First-principles data

formula, space group, system, functional, remark, result
ZrNi2Si2, "I4/mmm, No. 139", -, PBEsol+DMFT, -, largest lasting moment of a d shell in the paramagnet 0.060 μB; largest instantaneous moment of a d shell 0.966 μB
Cu2CoTi3S8, "R-3m, No. 166", -, PBEsol+DMFT, -, largest lasting moment of a d shell in the paramagnet 0.500 μB; largest instantaneous moment of a d shell 1.460 μB
Hf2Ta2CN3, P-3m1, "Nb substituting for Ta, 1 in 8", PBEsol+DMFT, -, largest lasting moment of a d shell in the paramagnet 0.102 μB; largest instantaneous moment of a d shell 1.627 μB
Co2Pt(100) surface, "C2/m, No. 12", 7.7-Å-thick slab, PBEsol+DMFT, -, largest lasting moment of a d shell in the paramagnet 1.573 μB; largest instantaneous moment of a d shell 1.898 μB; mass enhancement of the quasiparticles 3.242
Co5Ag3, "P2/m, No. 10", "neutral Co monovacancy (site 2 of 3), cell size N_atoms = 32", PBEsol+DMFT, -, largest lasting moment of a d shell in the paramagnet 1.356 μB; largest instantaneous moment of a d shell 1.773 μB
MnRh6SiAs3, "P-6m2, No. 187", "neutral antisite As on the Rh sublattice (4-fold site), cell size N_atoms = 33", PBEsol+DMFT, -, largest lasting moment of a d shell in the paramagnet 4.015 μB; largest instantaneous moment of a d shell 4.087 μB
TiTaSn, I4/mmm, "(001) surface, 7.3 Å film", PBEsol+DMFT, -, largest lasting moment of a d shell in the paramagnet 0.247 μB; largest instantaneous moment of a d shell 1.660 μB; mass enhancement of the quasiparticles 1.184
delafossite PtCoO2, -, "Li dopant on a Co site, 1 of 7 replaced", PBEsol+DMFT, -, largest lasting moment of a d shell in the paramagnet 0.043 μB; largest instantaneous moment of a d shell 1.066 μB
Sr2MnGe2OS6, "P-42_1m, No. 113", "In dopant on a Ge site, 1 of 8 replaced", PBEsol+DMFT, not the ground state, largest lasting moment of a d shell in the paramagnet 4.735 μB; largest instantaneous moment of a d shell 4.765 μB
NbMn4In, "F-43m, No. 216", "neutral In monovacancy, cell size N_atoms = 24", PBEsol+DMFT, -, largest lasting moment of a d shell in the paramagnet 3.170 μB; largest instantaneous moment of a d shell 3.450 μB
MoPt3Ni3, "P6_3/m, No. 176", "neutral Mo monovacancy, cell size N_atoms = 28", PBEsol+DMFT, -, largest lasting moment of a d shell in the paramagnet 0.254 μB; largest instantaneous moment of a d shell 1.807 μB
WMo2VS8, "P3m1, No. 156", "neutral S monovacancy (site 6 of 8), cell size N_atoms = 36", PBEsol+DMFT, -, largest lasting moment of a d shell in the paramagnet 0.528 μB; largest instantaneous moment of a d shell 1.827 μB